Simulation summary

H_i in a-In-Ga-Zn-O (In:Ga:Zn = 1:3:6) (sample average, E_F set to the CBM, μ = ½E(H2)) was studied in HSE06 (remark: a learned potential made the glass; the activation energy is too high, to judge by measurements), where its lowest formation energy plus long-range migration barrier (charge +1) equals 0.48 eV.

hydrogen interstitial defect in a-In-Ga-O, In/Ga = 1/1 (model 8 (180 atoms/cell), Fermi level at E_C, reservoir ½H2) was studied in r2SCAN (remark: a learned potential made the glass; the activation energy is too high, to judge by measurements), where its lowest formation energy plus long-range migration barrier (charge +1) equals 0.30 eV.

Within HSE06, H_i in a-In-Ga-Zn-O (In:Ga:Zn = 4:2:3) (model 1 (168 atoms/cell), Fermi level at E_C, reservoir ½H2) (remark: a learned potential made the glass; the activation energy is too high, to judge by measurements; the highest saddle's energy is only estimated) is found to have a lowest formation energy plus long-range migration barrier (charge +1) of 0.34 eV.

Within DD-PBE0, H interstitial defect in a low-density amorphous InGaZnO4 network (4.75 g cm⁻³) (model 6 (168 atoms/cell), Fermi level at E_C, reservoir ½H2) (remark: a learned potential made the glass; the activation energy is too high, to judge by measurements) is found to have a lowest formation energy plus long-range migration barrier (charge +1) of 1.15 eV.

Within DD-PBE0, hydrogen interstitial defect in a-Ga-Zn-O, Ga/Zn = 1/5 (model 7 (150 atoms/cell), Fermi level at E_C, reservoir ½H2) (remark: a learned potential made the glass; the activation energy is too high, to judge by measurements) is found to have a lowest formation energy plus long-range migration barrier (charge +1) of 0.86 eV.

Within HISS, O vacancy in amorphous In–Ga–O with a cation ratio In:Ga of 2:1 (model 7 (180 atoms/cell), Fermi level at E_C, reservoir ½O2) (remark: a learned potential made the glass; not checked against measurements; corrected for the glass's own relaxation) is found to have a lowest formation energy plus long-range migration barrier (charge +2) of 3.70 eV.

hydrogen interstitial defect in a-In-Zn-O, In/Zn = 1/1 (model 4 (162 atoms/cell), Fermi level at E_C, reservoir ½H2) was studied in r2SCAN (remark: a learned potential made the glass; the activation energy is too high, to judge by measurements; corrected for the glass's own relaxation), where its lowest formation energy plus long-range migration barrier (charge +1) equals -0.24 eV.

Within r2SCAN, H_i in a-In-Ga-Zn-O (In:Ga:Zn = 3:2:1) (model 5 (174 atoms/cell), Fermi level at E_C, reservoir ½H2) (remark: a learned potential made the glass; the activation energy is too high, to judge by measurements) is found to have a lowest formation energy plus long-range migration barrier (charge +1) of -0.02 eV.